formula & symmetry & functional & result \\
\hline
SiGe3 & P-4m2 & DFT (PBE) & E$_{f}$ 0.02 eV per atom \\
TiNiCuCd & P4mm & AM05 & theoretical VBM–CBM gap 0.00 eV \\